Computed values

Measurements on CdSnP2 (chalcopyrite, I-42d) find a band gap of 1.16 eV (300 K, direct, undoped). vdW-DF-C09 predicts that the (11-20) rhombohedral CdSnP2 surface (space group R3m) (4.2 Å thin film) has a computed smallest direct gap of 1.429 eV.